crystal, symmetry, case, functional, result
NbCrSn4, F222, (011) surface, DFT-PBEsol, WF 4.2 eV
Cu2CoSe3, No. 194, -, HSE06+D3, formation enthalpy -0.2 eV atom⁻¹